Calculated properties

According to r2SCAN+U, the (11-1) surface of Ge2MoO6 (C2/c, no. 15) (terminated by O over Ge) has a moment within spheres of topmost atoms (Mo) of 0.41 μB.